Calculated properties

- Si30C10O55H30 model of organosilicate glass (SiCOH) with a methyl-to-silicon ratio of 1:3, reaction Si-CH3 + CH3OH → Si-OCH3 + CH4 of one molecule with one Si-CH3 bond, a single typical 1.84 Å bond between the attacked Si (bound to 3 O, 1 C) and the leaving C (bound to 3 H, 1 Si, angles to the bond 109°, 111°, 112°): r2SCAN on r2SCAN+rVV10 geometries (remark: not checked against measurements; the glass is a bond-switching model) ΔE(free molecule + empty glass → pre-reaction complex) -0.11 eV